gaseous B(GeH3)Cl2, name: dichloro(germyl)borane; G0W0@ωB97X-D3(BJ)//ωB97X-D3(BJ) (remark: not checked against measurements); vertical ionization energy from occupied level 9 (counted from the HOMO, degenerate levels as one) 25.6 eV; vertical ionization energy from occupied level 10 (counted from the HOMO, degenerate levels as one) 26.6 eV
Pt (Fm-3m), ledge along [011] on the (100)-oriented surface, no reconstruction, monolayer-high, from the (3 -1 1) vicinal surface with 4.2 Å wide terraces; r2SCAN+rVV10 on rescaled PBEsol geometries (remark: this method missed its lab check); step energy per repeat unit along the edge 139 meV; step energy per unit length 49.9 meV/Å